Relaxed structures from a DFT study of an ordered monolayer of the carboxylic acid C12H25NO2 (R-COOH → RCOO* + H*, R = 11-aminoundecyl, H* on a surface anion) on bare rutile SnO2(110)

They can include metastable forms, forms that only their symmetry keeps from distorting, and reference structures, such as a clean host or a free molecule. Many lattices were held, and may come from another functional. Learned potentials proposed many of the starting structures, and made any amorphous part.

A slab (12 C, 25 H, 1 N, 34 O and 16 Sn atoms), relaxed in rev-vdW-DF2 with the first 24 atoms held:
88
Lattice="5.2423 3.6658 0 -3.8451 5.4987 0 0 0 48" pbc="T T F"
O 0.697 4.582 1
O 3.318 6.415 1
Sn -0.614 3.666 2.164
Sn 2.007 5.498 2.164
O 0.594 1.937 2.285
O 3.216 3.77 2.285
O -1.823 5.394 2.286
O 0.799 7.226 2.286
Sn 2.619 1.833 2.57
Sn 5.24 3.666 2.57
O 0.697 4.582 3.616
O 3.318 6.415 3.616
O 2.619 1.833 4.556
O 5.24 3.666 4.556
Sn 0.696 4.582 5.634
Sn 3.317 6.415 5.634
O 0.139 2.589 5.745
O 2.76 4.421 5.745
O -1.367 4.743 5.744
O 1.254 6.576 5.744
Sn 1.308 0.917 5.898
Sn 3.93 2.749 5.898
O 2.619 1.833 7.166
O 5.24 3.666 7.166
O -1.909 2.748 7.766
O 0.69 4.567 7.772
Sn -0.613 3.661 9.114
Sn 2.009 5.496 9.064
O 0.839 7.181 9.149
O 0.561 1.975 9.213
O 3.188 3.817 9.184
O -1.795 5.34 9.192
Sn -1.219 7.327 9.238
Sn 1.394 9.156 9.279
O 0.711 4.614 10.445
O 3.286 6.407 10.433
O -1.167 7.312 11.265
O 1.377 9.109 11.371
O 0.146 2.582 12.371
Sn -1.902 2.742 12.494
Sn 0.693 4.572 12.517
O -1.377 4.723 12.491
Sn -2.499 6.434 12.621
O 2.754 4.446 12.7
Sn 0.044 8.199 12.713
O 1.299 6.545 12.753
O 2.569 1.822 13.95
O 0.005 0.022 14.046
H -0.447 0.674 14.626
O -1.423 2.837 14.641
O 0.358 4.298 14.626
C -0.539 3.593 15.2
H 1.976 2.565 16.268
C -0.594 3.676 16.707
H -1.333 4.476 16.92
H 1.177 4.885 16.898
H -1.037 2.739 17.085
C 1.75 2.838 17.316
H 0.535 7.198 17.253
C 0.743 3.989 17.371
H 3.537 4.039 17.519
H 1.303 1.939 17.79
C 3.037 3.206 18.056
C 0.181 7.557 18.239
H 0.553 4.251 18.427
H -3.276 5.063 18.593
H 2.612 6.27 18.588
H -0.344 6.7 18.707
H 2.778 3.604 19.056
C 1.368 7.957 19.119
H -0.437 2.032 19.522
C 2.277 6.792 19.502
H -1.248 4.401 19.809
H 0.982 8.438 20.037
H 1.695 6.041 20.073
H 1.833 1.434 20.308
C -1.743 3.55 20.319
C -0.728 2.425 20.515
H 0.985 3.74 20.761
H 4.037 5.243 21.044
C 1.58 1.757 21.334
C 0.534 2.863 21.261
H -2.07 3.939 21.303
H 1.137 0.872 21.839
H -0.31 7.002 21.949
N 2.821 2.236 21.964
H 0.269 3.191 22.286
H 2.655 2.462 22.948

A slab (12 C, 25 H, 1 N, 34 O and 16 Sn atoms), relaxed in rev-vdW-DF2 with the first 24 atoms held:
88
Lattice="5.2423 3.6658 0 -3.8451 5.4987 0 0 0 48" pbc="T T F"
O 0.697 4.582 1
O 3.318 6.415 1
Sn -0.614 3.666 2.164
Sn 2.007 5.498 2.164
O 0.594 1.937 2.285
O 3.216 3.77 2.285
O -1.823 5.394 2.286
O 0.799 7.226 2.286
Sn 2.619 1.833 2.57
Sn 5.24 3.666 2.57
O 0.697 4.582 3.616
O 3.318 6.415 3.616
O 2.619 1.833 4.556
O 5.24 3.666 4.556
Sn 0.696 4.582 5.634
Sn 3.317 6.415 5.634
O 0.139 2.589 5.745
O 2.76 4.421 5.745
O -1.367 4.743 5.744
O 1.254 6.576 5.744
Sn 1.308 0.917 5.898
Sn 3.93 2.749 5.898
O 2.619 1.833 7.166
O 5.24 3.666 7.166
O -1.922 2.768 7.772
O 0.678 4.586 7.767
Sn -0.618 3.67 9.113
O 3.175 3.817 9.146
Sn 2.005 5.502 9.064
O 0.566 1.991 9.192
Sn 5.232 3.671 9.238
O -1.789 5.358 9.219
O 0.825 7.181 9.19
Sn 2.62 1.843 9.278
O 0.73 4.585 10.43
O 3.304 6.38 10.449
O 5.175 3.692 11.264
O 2.629 1.898 11.371
O -1.379 4.753 12.364
O 0.143 2.611 12.505
Sn -1.928 2.766 12.525
Sn 0.67 4.592 12.485
Sn 1.267 0.899 12.619
Sn 3.966 2.803 12.712
O 1.253 6.555 12.692
O 2.71 4.456 12.766
O -3.801 5.513 13.951
O -1.226 7.298 14.049
O -1.605 3.043 14.64
O 0.194 4.485 14.624
H -0.76 6.629 14.598
C -0.662 3.706 15.195
H 0.812 1.843 16.157
H 3.71 4.566 16.24
C -0.491 3.52 16.677
H 1.608 8.422 16.656
C 0.11 2.123 16.965
H 0.178 4.311 17.038
H -1.471 3.615 17.174
C 4.311 4.689 17.158
H -0.635 7.581 17.415
C 1.116 8.859 17.547
H 1.264 6.035 17.846
H 0.714 2.206 17.886
H 3.617 5.003 17.963
C 0.137 7.858 18.16
H -3.324 5.391 18.288
C 0.817 6.597 18.691
H -0.978 5.404 18.843
H 3.44 2.852 18.991
H 1.161 3.969 19.17
H 1.671 6.885 19.338
C -0.118 5.683 19.483
H -1.148 3.128 19.754
C 0.569 4.415 19.993
H 0.886 1.679 20.096
H -0.548 6.242 20.336
C -0.398 3.362 20.535
H 3.793 4.515 20.648
H 1.305 4.684 20.775
H -3.375 4.844 20.884
C 0.303 2.07 20.954
C -0.66 0.983 21.422
H -0.964 3.779 21.39
N 1.467 8.912 21.736
H 1.036 2.271 21.757
H 0.843 8.206 22.133
H 4.069 4.983 22.34

A slab (12 C, 25 H, 1 N, 34 O and 16 Sn atoms), relaxed in rev-vdW-DF2 with the first 24 atoms held:
88
Lattice="-6.4663 3.6658 0 -5.2423 -3.6658 0 0 0 48" pbc="T T F"
O -7.167 -0.917 1
O -4.546 0.916 1
Sn -5.856 0 2.164
Sn -3.235 1.833 2.164
O -4.648 -1.729 2.285
O -9.686 -0.105 2.286
O -2.027 0.104 2.285
O -7.065 1.728 2.286
Sn -2.623 -1.833 2.57
Sn -0.002 0 2.57
O -7.167 -0.917 3.616
O -4.546 0.916 3.616
O -2.624 -1.833 4.556
O -0.003 0 4.556
Sn -7.167 -0.917 5.634
Sn -4.546 0.916 5.634
O -5.103 -1.077 5.745
O -9.231 -0.756 5.744
O -2.482 0.756 5.745
O -6.61 1.077 5.744
Sn -3.934 -2.749 5.898
Sn -1.313 -0.916 5.898
O -2.623 -1.833 7.166
O -0.002 0 7.166
O -7.167 -0.929 7.772
O -4.547 0.93 7.77
Sn -5.852 -0.001 9.075
Sn -3.236 1.829 9.113
O -4.67 -1.682 9.183
O -9.643 -0.15 9.189
O -2.064 0.146 9.185
O -7.038 1.677 9.195
Sn -6.466 3.664 9.235
Sn -2.622 -1.834 9.277
O -7.135 -0.917 10.438
O -4.566 0.902 10.452
O -5.244 -3.661 11.261
O -2.625 -1.83 11.366
O -9.218 -0.755 12.432
Sn -7.159 -0.949 12.497
O -2.483 0.737 12.467
Sn -4.539 0.941 12.538
O -5.097 -1.04 12.709
Sn -10.435 0.887 12.667
O -6.596 1.023 12.712
Sn -7.728 2.761 12.655
O -6.458 3.645 13.941
O -9.065 1.807 14.046
O -7.576 -1.094 14.619
H -8.594 1.154 14.608
O -4.066 1.068 14.683
C -3.02 1.624 15.168
H -5.738 -2.27 15.775
H -2.617 0.002 16.447
C -2.494 1.1 16.489
C -6.276 -2.171 16.731
H -10.102 0.921 16.814
H -6.217 -1.106 17.014
H -3.167 1.445 17.298
H -6.855 3.235 17.474
C -5.547 -3.03 17.762
C -4.068 -2.644 17.83
H -7.801 0.519 17.826
H -3.986 -1.57 18.088
H -9.775 -0.87 18.557
H -6.009 -2.933 18.764
C -9.702 0.204 18.815
C -8.233 0.628 18.842
H -5.48 0.184 18.867
H -8.175 1.71 19.072
H -7.428 -1.231 19.605
C -7.381 -0.152 19.843
H -10.13 0.302 19.833
H -3.191 -0.19 19.852
C -5.919 0.292 19.879
H -5.866 1.373 20.114
H -5.155 -1.568 20.683
C -5.069 -0.485 20.886
C -3.601 -0.061 20.874
H -7.819 -0.05 20.855
H -7.395 2.937 20.869
H -3.51 1.015 21.106
H -2.885 -1.934 21.68
N -1.329 -0.424 21.761
C -2.735 -0.846 21.855
H -5.488 -0.344 21.901
H -7.234 2.803 22.495
H -3.078 -0.645 22.885
